{"compound": "tetragonal ZrAuCu", "space_group": "I4mm", "method": "r2SCAN+SOC", "density of electronic states g(E) within roughly 0.2 eV on either side of the Fermi level [states/eV per atom]": 0.529, "average electron speed at the Fermi level [10⁵ m/s]": 2.236}
{"compound": "monoclinic Hf2CoSi2", "space_group": "C2/m", "system": "(010) facet, slab thickness = 7.7 Å", "method": "hybrid DFT (HSE06)", "density of electronic states g(E) within roughly 0.2 eV on either side of the Fermi level [states/eV per atom]": 0.430}
{"compound": "rhombohedral BaSr2Cu", "space_group": "R-3m", "system": "(11-20) facet, slab thickness = 6.5 Å", "method": "DFT-PBEsol", "density of electronic states g(E) within roughly 0.2 eV on either side of the Fermi level [states/eV per atom]": 1.422}
{"compound": "HfPt2Au", "system": "thin film exposing the (110) face, thickness of about 12 Å, with substitution of the outermost Au by Ag", "method": "DFT (r2SCAN)", "density of electronic states g(E) within roughly 0.2 eV on either side of the Fermi level [states/eV per atom]": 0.339}
{"compound": "Ta3Nb2Au", "space_group": "P4/mmm", "system": "(101) surface, 12.6 Å film", "method": "r2SCAN-L", "density of electronic states g(E) within roughly 0.2 eV on either side of the Fermi level [states/eV per atom]": 0.976}
{"compound": "tetragonal FeCo2Pt", "space_group": "P4mm", "method": "HSEsol", "density of electronic states g(E) within roughly 0.2 eV on either side of the Fermi level [states/eV per atom]": 0.404, "near-EF spin polarization [%]": -50.87, "maximum atom-resolved spin moment [μB]": 3.364}
{"compound": "tetragonal Ti4MoIr5", "space_group": "P4/mmm", "system": "(101) facet, slab thickness = 8.5 Å", "method": "N12", "density of electronic states g(E) within roughly 0.2 eV on either side of the Fermi level [states/eV per atom]": 0.986}
{"compound": "orthorhombic CoGa2", "space_group": "Cmcm", "system": "(010) facet, slab thickness = 12.6 Å", "method": "vdW-DF", "density of electronic states g(E) within roughly 0.2 eV on either side of the Fermi level [states/eV per atom]": 0.452}
{"compound": "rhombohedral Mg4RhAu2Ag", "space_group": "R-3m", "system": "(11-20) facet, slab thickness = 11.3 Å", "method": "hybrid DFT (HSE06)", "density of electronic states g(E) within roughly 0.2 eV on either side of the Fermi level [states/eV per atom]": 0.317}
{"compound": "rhombohedral Ti2Mo3", "space_group": "R-3m", "system": "(11-20) facet, slab thickness = 11.0 Å", "method": "DFT-PBEsol", "density of electronic states g(E) within roughly 0.2 eV on either side of the Fermi level [states/eV per atom]": 1.039}
{"compound": "monoclinic SnSeTe", "space_group": "C2/m", "system": "(100) facet, slab thickness = 17.5 Å", "method": "optB86b-vdW", "density of electronic states g(E) within roughly 0.2 eV on either side of the Fermi level [states/eV per atom]": 0.390}
{"compound": "tetragonal MgSc2Hf", "space_group": "P4/mmm", "system": "(110) facet, slab thickness = 4.5 Å", "method": "hybrid DFT (HSE06)", "density of electronic states g(E) within roughly 0.2 eV on either side of the Fermi level [states/eV per atom]": 0.887}
{"compound": "rhombohedral Ba2PdGe", "space_group": "R3m", "method": "WC", "density of electronic states g(E) within roughly 0.2 eV on either side of the Fermi level [states/eV per atom]": 0.465, "average electron speed at the Fermi level [10⁵ m/s]": 3.849}
{"compound": "monoclinic Ga3BNAs3", "space_group": "Cm", "method": "DFT-PBEsol", "density of electronic states g(E) within roughly 0.2 eV on either side of the Fermi level [states/eV per atom]": 0.108}
{"compound": "tetragonal Rh8Sn", "space_group": "I4/mmm", "system": "(110) facet, slab thickness = 11.5 Å", "method": "DFT (LDA)", "density of electronic states g(E) within roughly 0.2 eV on either side of the Fermi level [states/eV per atom]": 1.576}
{"compound": "tetragonal Sr2MgIn2", "space_group": "P4/mbm", "system": "(100) facet, slab thickness = 15.8 Å", "method": "r2SCAN+D3(BJ)", "density of electronic states g(E) within roughly 0.2 eV on either side of the Fermi level [states/eV per atom]": 0.741}
{"compound": "cubic copper germanide", "space_group": "Pm-3m", "method": "DFT (LDA)", "density of electronic states g(E) within roughly 0.2 eV on either side of the Fermi level [states/eV per atom]": 0.316, "average electron speed at the Fermi level [10⁵ m/s]": 9.876}
{"compound": "tetragonal BaSr2Zn", "space_group": "P4mm", "system": "(110) facet, slab thickness = 11.4 Å", "method": "hybrid DFT (HSE06)", "remark": "doubtful", "density of electronic states g(E) within roughly 0.2 eV on either side of the Fermi level [states/eV per atom]": 1.141}
{"compound": "tetragonal HfZr3Au2", "space_group": "P4mm", "system": "(110) facet, slab thickness = 9.2 Å", "method": "r2SCAN+rVV10+SOC", "density of electronic states g(E) within roughly 0.2 eV on either side of the Fermi level [states/eV per atom]": 1.288}
{"compound": "trigonal Hf4Sb2AsP", "space_group": "P-3m1", "system": "(11-20) facet, slab thickness = 5.7 Å", "method": "DFT-PBEsol", "density of electronic states g(E) within roughly 0.2 eV on either side of the Fermi level [states/eV per atom]": 0.392}
{"compound": "hexagonal RhNi3", "space_group": "P63/mmc", "system": "(0001) facet, slab thickness = 8.2 Å", "method": "DFT (r2SCAN)", "remark": "doubtful", "density of electronic states g(E) within roughly 0.2 eV on either side of the Fermi level [states/eV per atom]": 1.156}
{"compound": "tetragonal Rh4Al", "space_group": "I4/m", "system": "(110) facet, slab thickness = 8.4 Å", "method": "DFT (r2SCAN)", "density of electronic states g(E) within roughly 0.2 eV on either side of the Fermi level [states/eV per atom]": 1.198}
{"compound": "rammelsbergite (nickel diarsenide)", "space_group": "Pnnm", "system": "(100) facet, slab thickness = 4.7 Å", "method": "r2SCAN+rVV10", "density of electronic states g(E) within roughly 0.2 eV on either side of the Fermi level [states/eV per atom]": 0.605}
{"compound": "rhombohedral Nb2V3Mo2", "space_group": "R-3m", "method": "DFT-PBEsol", "density of electronic states g(E) within roughly 0.2 eV on either side of the Fermi level [states/eV per atom]": 1.166}